Calculations on ordered Cd0.25Zn0.75O [Amm2] (+0.5% (001) biaxial strain) with DFT (PBE) (remark: doubtful: the gap is so narrow that the bands may be inverted) yield a reciprocal of the direction-averaged inverse hole effective mass of 0.181 m0.
With DFT (PBEsol), we obtain for AgClSeSr [P4/nmm] a volume per atom of 23.4 A^3/atom.
With MACE-MPA-0 (machine-learned potential), we obtain for AsCNaTi2 [P4mm] (at the lattice parameters of NaTi2CP) a lowest Γ-point phonon frequency excluding acoustic modes (imaginary reported as negative) of 116.0 cm⁻¹.
With MACE-MPA-0 (machine-learned potential), we obtain for ordered Ge0.3125Si0.6875 [Pm] (+1% (001) biaxial strain) a volume per atom of 21.6 A^3/atom.
With DFT (PBE), we obtain for Mg2Mn2N [P4/mmm] (+1.5% [100] uniaxial strain, lateral dimensions fixed) (remark: not the ground state) an average nearest-neighbour interatomic distance of 2.175 Å, a d_min(Mn–first shell) of 1.829 Å and a maximum first-shell bond length around manganese of 3.096 Å.
Calculations on CO8Si2Sn [C2] with DFT (LDA) (remark: doubtful: it includes the strain energy of another functional's geometry) yield an E_form of -2.22 eV per atom.
With DFT (PBE), we obtain for As3GaIn2 [Imm2] (under biaxial strain of +2% in the (001) plane, other dimensions fixed) (remark: without LO-TO splitting) a maximum zone-center phonon frequency (no LO-TO splitting) of 223 cm⁻¹.
Calculations on ZnSiO3 [Cm] (+1% biaxial strain in the (001) plane) with rigid-ion Morse (force field) yield a strain energy of 2.099 meV per atom and an average in-plane normal stress (+ tensile, − compressive) of 3.317 GPa.
Calculations on Mo2Se3Te [P3m1] (+1% uniaxial strain along [11-20], other dimensions held) with vdW-DF-C09 yield a reciprocal of the direction-averaged inverse hole effective mass of 1.073 m0.
Calculations on GST-124 [I-4m2] (at p = 2 GPa) with DFT (PBEsol) yield a lattice parameter along the a axis of 5.947 Å, a c-axis lattice parameter of 11.69 Å, a mass density of 6.641 g/cm3 and an average nearest-neighbour interatomic distance of 2.927 Å. Measurements on GeSb2Te4 (stable, layered, R-3m) at ambient pressure find a density of 6.467 g/cm³ (calculated from lattice parameters).
With DFT (PBEsol), we obtain for CuPt-ordered InGaP2 [R3m] (+1.5% biaxial strain in the (0001) plane) an electron effective mass m* of 0.05 m0. Experiment gives InGaP2 (partially ordered, R3m) an electron mass of 0.08 m_e (film, from linear shift of interface free-electron to acceptor line in GaAs/InGaP2 heterostructure, magneto-photoluminescence).
Calculations on KCdSb [P4/nmm] (-0.75% uniaxial strain along [110]) with SevenNet-0+D3(BJ) (machine-learned potential) yield a strain energy of 0.107 meV per atom and an axial stress under uniaxial loading (tensile positive) of -0.150 GPa.